Computed values

Compound  Symmetry  Case  Theory  Remark  Result
amorphous In-Ga-Zn oxide (In:Ga:Zn = 3:1:1)  -  O atom (bonded to 3 In and 1 Zn; 3.14 Å from the defect) at an O vacancy (charge +2; the missing O was bonded to 2 In and 1 Ga; nearest metals Ga at 1.8 Å, In at 2.0 Å, In at 2.5 Å, In at 3.4 Å and Zn at 3.5 Å)  DFT (r2SCAN)  such values missed their lab check; a learned potential made the glass; includes a lasting rearrangement of the glass; the sign means little, as η is near 1  NQCC C_Q for ¹⁷O 2.83 MHz; quadrupolar asymmetry parameter η_Q 0.94
(-111) surface of β-ZrF4  -  reaction ZrH3* + F* → Zr vacancy + ZrH3F(g) at a top Zr atom (originally bonded to 6 F), 1.80 nm² cell  r2SCAN+rVV10  not checked against measurements  energy to desorb the etch product 3.32 eV
bare Cu(111)  -  C atom (in C11H10Co2O5; bonded to H, C and 2 Co) of the adsorbed product of the step CCTBA → CO* + C11H10Co2O5* (CCTBA dissociates at its Co-C bond), coverage 1.14 per nm²  r2SCAN ΔSCF on r2SCAN+rVV10 geometries  not checked against measurements; the product may have lower forms  core-level C 1s binding-energy shift (relative to C bonded to H, C and 2 Co in gaseous CCTBA, after adding the adsorbate-free surface's work function) -1.56 eV; initial-state part of the C 1s shift (relative to C bonded to H, C and 2 Co in gaseous CCTBA, after adding the adsorbate-free surface's work function) 0.33 eV; final-state (screening) part of the C 1s shift (relative to C bonded to H, C and 2 Co in gaseous CCTBA, after adding the adsorbate-free surface's work function) -1.89 eV
amorphous ternary oxide containing gallium and zinc in a mole ratio of 1 to 2  -  O atom (bonded to 4 Zn at 1.87 to 2.16 Å), defect-free, quenched sample 4  LAK on r2SCAN geometries  such values missed their lab check; a learned potential made the glass  NQCC C_Q for ¹⁷O 1.85 MHz
NH-terminated TiN(111) with NH at every N site of the next layer  -  reaction N-H* + Ta(NMe2)5 → N-Ta(NMe2)4* + HNMe2 (first ligand exchange), 0.93 nm² cell  rev-vdW-DF2//r2SCAN+rVV10  r2SCAN+rVV10 missed its lab check on barriers; crowded by its periodic images; includes a rearrangement after desorption; the path was followed in a higher electronic state  ΔE‡_overall, largest rise from any state to a subsequent one, desorption step included 2.02 eV
SiO2(101) (α-cristobalite, 4.9 single silanols/nm²)  -  reaction O-H* + Mg(EtCp)2 → O-Mg(EtCp)* + EtCpH (first ligand exchange), 1.63 nm² cell  transition-state theory on HSE06-D3(BJ)//r2SCAN+rVV10 with a ωB97M-V cluster correction  r2SCAN+rVV10 missed its lab check on barriers; the products lie above the transition state  decadic logarithm of the unimolecular rate constant (s⁻¹) for reaction of the adsorbed complex at 100 °C 9.1; decadic logarithm of the unimolecular rate constant (s⁻¹) for reaction of the adsorbed complex at 200 °C 9.9; decadic logarithm of the unimolecular rate constant (s⁻¹) for reaction of the adsorbed complex at 300 °C 10.4; decadic logarithm of the unimolecular rate constant (s⁻¹) for reaction of the adsorbed complex at 400 °C 10.8
amorphous mixed oxide of indium, gallium and zinc in the atomic proportions 1:1:4  -  O atom (bonded to 1 In and 3 Zn; 3.52 Å from the defect) at an O vacancy holding two H (charge +2; as one H on metal and a hydroxyl; the missing O was bonded to 2 In and 2 Zn; nearest metals In at 1.9 Å, Zn at 2.1 Å, Zn at 2.2 Å, Ga at 3.1 Å and In at 3.2 Å)  LAK on r2SCAN geometries  such values missed their lab check; a learned potential made the glass  NQCC C_Q for ¹⁷O 2.45 MHz
clean Mo(110) surface  -  O atom (bonded to C and Ti, and to Mo of the surface; one of 4 alike) of intact adsorbed Ti(OMe)4, coverage 0.89 per nm²  r2SCAN ΔSCF on r2SCAN+rVV10 geometries  its lab check passed, but had no case like this  E_B(O 1s) (E_F = 0, calibrated to one experimental line) 531.55 eV
SiO2/Si0.5Ge0.5(001) stack with the Si0.5Ge0.5 coherently strained to silicon  -  O vacancy (charge 0; 5.6 Å into the amorphous SiO2 from the interface; nearest its centre are Si at 1.3 Å, Si at 1.4 Å and O at 2.3 Å) in a stack  PBEsol on HSE06 geometries  atoms' shifts narrowly missed their lab check; one small model of the interface; the alloy is an ordered stand-in  initial-state contribution to the defect-induced Si 2p binding-energy shift ΔE_B of an individual atom 4.0 Å from the defect center (algebraically lower of 2 distinct shifts at that distance) 0.00 eV; defect-induced Si 2p core-level binding energy shift (initial-state approximation, mean of 2 atoms at 4.0 Å from the defect centre, higher-valued of 2 groups there) 0.12 eV
c-BN  -  vacancy-silicon pair (V_{B}–Si_{B}), charge 0, spin 1, about Cs symmetry, nucleus: B with 4 N at 1.53 to 1.58 Å, 1.53 Å from the atom with the most spin, mean of 2 alike  DD-PBE0 on HSE06 geometries  -  ¹¹B Fermi contact term A_iso -9.51 MHz; ¹¹B anisotropic hyperfine constant b (A∥ = a + 2b) 1.56 MHz; ¹¹B quadrupolar coupling constant C_Q 0.32 MHz; Voronoi spin population of the atom -0.005 electrons
wurtzite CdS (P63mc) with Cl on 2.78% of the S sites (5.5×10²⁰ cm⁻³)  -  periodic array of neutral dopants, at the undoped r2SCAN+rVV10 lattice, site symmetry 3m  DFT (r2SCAN)  not checked against measurements  mean Cl nearest-neighbour bond length 2.746 Å; d_min(Cl–NN) 2.740 Å; longest first-neighbour distance around the chlorine atom 2.763 Å; off-centre displacement of chlorine 0.00 Å; mean undoped-host bond length at the substitution site 2.534 Å
β-Si3N4(0001) slab with 6.0 NH2 and 6.0 NH surface sites per nm²  -  reaction N-H* + N-ZnEt* → (N)2Zn* + C2H6 (later ligand exchange; following N-H* + ZnEt2 → N-ZnEt* + C2H6; the grafted Zn is bonded to one N and one NH2 of the surface), 1.50 nm² cell  rev-vdW-DF2//r2SCAN+rVV10  not checked against measurements; may be largely strain  ΔE_rxn (to separated products) 0.57 eV; surface reaction energy before desorption of the gaseous product 0.42 eV; desorption energy of the gas-phase product 0.16 eV
bare Ta(110)  -  ordered monolayer of the thiol C11H25NS (R-SH → RS* + ½ H2, R = 11-aminoundecyl), 3.72 molecules per nm², 2 per cell  optB88-vdW on rev-vdW-DF2 geometries  not checked against measurements; noisy by about 0.05 eV  Φ_bare 4.99 eV
bare AlN(10-10)  -  C atom (bonded to O and 2 C) of intact adsorbed hexafluoroacetylacetone (enol), coverage 1.08 per nm²  r2SCAN ΔSCF on r2SCAN+rVV10 geometries  not checked against measurements; at best metastable, as a reacted form is lower  initial-state part of the C 1s shift (relative to C bonded to O and 2 C in gaseous Hhfac, 1.23, 1.43 and 1.54 Å from its heavy neighbours) -1.27 eV
polar orthorhombic (Pca21) ZrO2 with Sc on 6.25% of the cation sites and V on 6.25% of the cation sites  -  stress-free, one quasi-random Zr28Sc2V2O64 cell, uniform polarization reversal with oxygen crossing the cation planes, through Pbcm  r2SCAN+rVV10  this method missed its lab check; real films switch at far lower fields  intrinsic switching field from the maximum slope of the energy path, forward 10.1 MV/cm; intrinsic coercive field from max. dE/dP along the path, backward switching 11.5 MV/cm
isolated Mo adatom on Al(111) under 3% biaxial compressive strain  -  -  transition-state theory on RPBE  not checked against measurements; the adatom is metastable, as it's lower once it enters or rearranges the surface; functionals disagree on its spin; the prefactor is assumed, and may be tenfold off  rate constant k_ex(25 °C) per path for exchange with a surface atom 1.4 s⁻¹; rate constant k_ex(100 °C) per path for exchange with a surface atom 610 s⁻¹; rate constant k_ex(250 °C) per path for exchange with a surface atom 680000 s⁻¹; rate constant k_ex(400 °C) per path for exchange with a surface atom 3.5e+07 s⁻¹
amorphous ternary oxide containing indium and zinc in a mole ratio of 1 to 2  -  O atom (bonded to 1 In and 3 Zn; 3.08 Å from the defect) at interstitial H (charge -1; as H on metal; nearest metals Zn at 1.8 Å, In at 1.9 Å, In at 2.3 Å, Zn at 2.8 Å and Zn at 3.2 Å)  DFT (r2SCAN)  not checked against measurements; a learned potential made the glass; usually not the lowest form at this charge; includes a lasting rearrangement of the glass; without the cell's charged background, about 0.2 eV higher per unit of positive charge; with the core hole its sign may differ  initial-state O 1s core-level binding energy shift relative to the O average in the defect-free film 0.06 eV; initial-state O 1s core-level shift (CLS) from the same atom's binding energy in the pristine structure -0.04 eV
beta-Ga2O3  C2/m  Li on Ga's site next to Ti on Ga's site, charge +2, spin 3/2, on the Ga site with 4 O at a mean 1.84 Å and the Ga site with 6 O at a mean 2.00 Å, about Cs symmetry, nucleus: Ga with 4 O at 1.82 to 1.89 Å, 3.54 Å from the atom with the most spin, mean of 2 alike  hybrid DFT (HSE06)  the ground state is unsure; the isotropic part lacks core polarization  ⁶⁹Ga isotropic hyperfine coupling -25.9 MHz; dipolar hyperfine coupling T(⁶⁹Ga) (A∥ = A_iso + 2T) 0.41 MHz
V2N  P-31m  B migration by the interstitial mechanism  RPBE on rescaled r2SCAN geometries  not checked against measurements; the lowest interstitial has a host atom off its site, which may take a high barrier to reach; in the undisturbed crystal it would dissolve less, bind to vacancies more strongly and perhaps move faster  classical (001) in-plane migration barrier (no ZPE) 2.32 eV; E_m in the (001) plane (incl. r2SCAN ZPE) 2.28 eV
amorphous ternary oxide containing indium and zinc in a mole ratio of 5 to 1  -  O atom (neighbours In at 2.05 Å (which has 5 O), In at 2.21 Å (6 O), In at 2.21 Å (5 O)), defect-free, quenched sample 7, 1 eV broadening, energy scale calibrated to ZnO's measured peak  LAK with a full core hole on r2SCAN geometries  not checked against measurements; a learned potential made the glass  σ_peak (O K-edge absorption, 1st of 4 peaks) 1.02 Mb; σ_abs at O K-edge peak 2 of 4 0.71 Mb; O K-edge XAS peak height (absolute cross section, 3rd of 4 peaks) 0.57 Mb; absolute height of the 4th of 4 oxygen K-edge XAS peaks 0.33 Mb
interstitial O atom beneath the Pd(111) surface  -  the most weakly bound atom of an adsorbed layer of 5.0 O atoms/nm² (3 per cell), with the others left on the surface, most stable site 2.15 to 4.3 Å deep  rev-vdW-DF2  -  O vibrational frequency (lowest of three modes, frozen lattice) 495 cm-1; middle of the three vibrational frequencies of O (host atoms fixed) 499 cm-1; vibrational wavenumber of O in the frozen host (highest of its three modes) 516 cm-1
monoclinic ZrO2  -  vacancy-calcium pair (V_{O}–Ca_{Zr}), charge -1, spin 1/2, on the O site with 3 Zr at a mean 2.09 Å, about C1 symmetry, nucleus: Zr with 6 O at 2.04 to 2.26 Å, with the most spin  hybrid DFT (HSE06)  -  Voronoi spin population of the atom 0.340 electrons; l = 0 projected spin population in the atom's PAW sphere 0.032 electrons; p-projected spin magnetization within the atom's PAW sphere 0.008 electrons; d-orbital spin population in the atom's PAW sphere 0.135 electrons; f-projected spin magnetization within the atom's PAW sphere 0.001 electrons
4H-SiC (P63mc) with S on 2.78% of the C sites (1.3×10²¹ cm⁻³)  -  periodic array of neutral dopants, site beside 4 Si (hexagonal), at the undoped r2SCAN lattice, site symmetry m, no spin-orbit coupling  DFT (r2SCAN)  not checked against measurements; another form is close in energy, and other methods may prefer it  valence-band shift ΔE_v relative to the undoped crystal, aligned at the host cores -0.063 eV; valence-band-edge spectral weight after doping 97 %; S-projected weight of the valence-band edge 3.0 %
P substituting for Cu at the Σ5 (310)[001] symmetric tilt grain boundary in θ-CuAl2  -  1.1 solute atoms per nm²  DFT (r2SCAN)  not checked against measurements; may include another fault beside the boundary  minimum E_seg with respect to an equivalent bulk CuAl2 site (negative if bound) -0.46 eV